| compound | symmetry | method | remark | ΔE_mix vs. Ccce AuPb4 and Ccce AgPb4 [meV atom⁻¹] |
|---|---|---|---|---|
| orthorhombic AgAuPb8 | C222, no. 21 | PBE+D3(BJ) | doubtful: the cell and its end members may not have kept one structure | 0.429 |